When a N_O center (site 6 of 6) in HfZr3O8 (Pmm2, No. 25) (1 in 16) is calculated with PBEsol, the net spin moment of the cell is 1 μB and the largest spin moment on one atom is 0.519 μB. When a Sb_Cd center in a sheet of CdCl2 (8.33% Sb) is calculated with PBEsol, the net spin moment of the cell is 1 μB and the largest spin moment on one atom is 0.344 μB. We ran r2SCAN+rVV10 on Te substituting for Br in rock-salt NaBr (Fm-3m) (1 in 16) and found that its net spin moment of the cell is 1 μB and its largest spin moment on one atom is 0.430 μB. We ran r2SCAN+rVV10 on a H_O center (site 2 of 3) in epsilon-MoO3 (1 in 24) (remark: doubtful: the moment doesn't fit the electron count, so bands are partly filled on this k-mesh) and found that its net spin moment of the cell is 0.556 μB and its largest spin moment on one atom is 0.068 μB. When a P_O center (next to 1 Nb) in B-Nb2O5 (C2/c, No. 15) (1 in 20) is calculated with LDA (remark: doubtful), the net spin moment of the cell is 0.390 μB and the largest spin moment on one atom is 0.129 μB. We ran PBE on a Cd_Al center in In2Ga3AlN6 (P3m1, No. 156) (1 in 4) (remark: doubtful: the moment doesn't fit the electron count, so bands are partly filled on this k-mesh) and found that its net spin moment of the cell is 0.744 μB and its largest spin moment on one atom is 0.088 μB. When a neutral v_K center (next to 4 Cl and 2 I) in K4ICl3 (Pm-3m, No. 221) (32-atom cell) is calculated with r²SCAN, the net spin moment of the cell is 0.999 μB and the largest spin moment on one atom is 0.295 μB. We ran RPBE on a neutral v_Si center (site 3 of 3) in a sheet of Si3H (32-atom cell) (remark: doubtful) and found that its net spin moment of the cell is 0.200 μB and its largest spin moment on one atom is 0.013 μB. When a Sb_Te center (site 4 of 6) in MgCdTe2 (P3m1, No. 156) (1 in 18) is calculated with LDA (remark: doubtful: the moment doesn't fit the electron count, so bands are partly filled on this k-mesh), the net spin moment of the cell is 0.501 μB and the largest spin moment on one atom is 0.087 μB. When a B_Si center (site 2 of 2) in coesite (SiO2) (C2/c, No. 15) (1 in 8) is calculated with PBEsol, the net spin moment of the cell is 1 μB and the largest spin moment on one atom is 0.201 μB. We ran PBE on a N_O center (site 4 of 4) in YScSi2O7 (C2, No. 5) (4.76% N) and found that its net spin moment of the cell is 1 μB and its largest spin moment on one atom is 0.902 μB. When a neutral H_i center in Al4As3P (P-43m, No. 215) (32-atom cell) is calculated with r²SCAN, the net spin moment of the cell is 1 μB and the largest spin moment on one atom is 0.201 μB. When a neutral v_N center (site 2 of 6) in ScAl5N6 (Cm, No. 8) (36-atom cell) is calculated with PBE, the net spin moment of the cell is 1 μB and the largest spin moment on one atom is 0.238 μB. We ran HSE06 on a Sb_Mo center in WMoSe3Te (P3m1, No. 156) (1 in 4) (remark: doubtful: the moment doesn't fit the electron count, so bands are partly filled on this k-mesh) and found that its net spin moment of the cell is 0.514 μB and its largest spin moment on one atom is 0.134 μB. We ran LDA on a neutral v_Cd center (site 3 of 5) in Cd5HgS6 (Pm, No. 6) (24-atom cell) (remark: doubtful) and found that its net spin moment of the cell is 0.156 μB and its largest spin moment on one atom is 0.055 μB. We ran PBEsol on a neutral v_Sb center in PbSb2O3S3 (Cm, No. 8) (27-atom cell) and found that its net spin moment of the cell is 1 μB and its largest spin moment on one atom is 0.217 μB. When a Pb_Sc center in a sheet of ScSbTe3 (1 in 4) is calculated with PBE (remark: doubtful), the net spin moment of the cell is 0.312 μB and the largest spin moment on one atom is 0.053 μB. We ran SCAN on In substituting for Ge (site 6 of 8) in Ge2Si (P3m1) (3.12% In) (remark: doubtful) and found that its net spin moment of the cell is 0.333 μB and its largest spin moment on one atom is 0.031 μB. We ran PBEsol on a neutral v_Si center (site 1 of 2) in kyanite (Al2SiO5) (32-atom cell) and found that its net spin moment of the cell is 4 μB and its largest spin moment on one atom is 0.735 μB. We ran r²SCAN on N substituting for O (next to 3 In and 1 Zn) in CdZnIn4O8 (I-4m2) (1 in 16) and found that its net spin moment of the cell is 0.999 μB. We ran RPBE on a neutral Sr vacancy in cubic SrTiO3 (Pm-3m) (40-atom cell) (remark: doubtful) and found that its net spin moment of the cell is 0.000 μB. When a Cd_Cr center in CuAlCr4S8 (I-4m2, No. 119) (1 in 8) is calculated with r²SCAN, the net spin moment of the cell is 20 μB and the largest spin moment on one atom is 2.769 μB. We ran LDA on a neutral v_In center in InGaAl2N4 (P-42m, No. 111) (32-atom cell) and found that its net spin moment of the cell is 3 μB and its largest spin moment on one atom is 0.685 μB. We ran rev-vdW-DF2 on a neutral Mo_Te center (next to 3 Mo) in WMoSe2Te2 (P3m1, No. 156) (24-atom cell) and found that its net spin moment of the cell is 2 μB and its largest spin moment on one atom is 1.236 μB.